{"formula": "LaBi3Al4O12", "sg": "Im-3m", "xc": "r²SCAN", "remark": "doubtful: the cell and its end members may not have kept one structure", "mixing enthalpy with respect to Pm-3m LaAlO3 and Pm-3m BiAlO3 [meV/atom]": -2.017}
{"formula": "La3BiAl4O12", "sg": "Im-3m", "xc": "PBEsol", "remark": "doubtful: the cell and its end members may not have kept one structure", "mixing enthalpy with respect to Pm-3m LaAlO3 and Pm-3m BiAlO3 [meV/atom]": -2.532}